Calculated properties

* S2Tm (110) (P4/nmm): r2SCAN+rVV10 surface energy 0.75 J/m2
* AlFeN2 (114) (P-4m2): r2SCAN surface energy 2.12 J/m2
* CoNi2Si6 (101) (Immm), spin-restricted: r2SCAN surface energy 1.38 J/m2
* Sr2HfSe4 (Pbam), (001) surface: r2SCAN+rVV10 surface energy 0.65 J/m2
* MgAg2Sn (Fm-3m), (111) surface: r2SCAN surface energy 0.55 J/m2
* OsSb3Ta (111) (P-4c2): r2SCAN surface energy 0.71 J/m2
* (NO)(B2F7) (P1), (210) surface: r2SCAN+rVV10 (remark: may be polar) surface energy 0.27 J/m2
* Ga2Li (121) (Imma): r2SCAN surface energy 0.75 J/m2
* AsCdSbZn (010) (P212121): r2SCAN surface energy 0.48 J/m2
* OsReRu (30-1) (P21/m): r2SCAN surface energy 3.36 J/m2
* Nb2P5Si2 (0001) (R3m): r2SCAN+D4 surface energy 0.14 J/m2
* Ac4Si3 (310) (I-43d): r2SCAN surface energy 0.94 J/m2
* CoFe2Ru (110) (Fm-3m): r2SCAN surface energy 2.62 J/m2
* Pb2In2S5 (C2/m), (100) surface: r2SCAN surface energy 0.23 J/m2
* ilmenite FeTiO3 (R-3), (0001) surface: r2SCAN surface energy 0.74 J/m2
* Cr3F10HLi13Mn2Si10 (110) (P4/mmm), spin-restricted: r2SCAN surface energy 0.98 J/m2